Calculated properties

(001)-oriented tetragonal GaNSr surface (P4/nmm, no. 129), slab: large | the study of adsorption in HSE06 (starting from r2SCAN's structures) | H adsorption energy (HSE06) -0.58 eV
(102)-oriented chalcopyrite GeP$_2$Zn surface | the study of adsorption in HSE06 (starting from r2SCAN+rVV10's structures) | H adsorption energy (HSE06) -0.71 eV
(11-1)-oriented monoclinic ordered Hg$_{0.5}$Cd$_{0.5}$O surface (C2/m, no. 12) | the study of adsorption in HSE06 (starting from r2SCAN's structures) (remark: at this coverage) | H adsorption energy (HSE06) -0.17 eV
(001)-oriented tetragonal As$_3$NaRh$_4$ surface (P4/mmm, no. 123) | the study of adsorption in HSE06 (starting from r2SCAN's structures) | H adsorption energy (HSE06) 0.16 eV | HSE06 adsorption energy of CO -0.16 eV | HSE06 adsorption energy difference E$_{ads}$(H) − E$_{ads}$(CO) 0.32 eV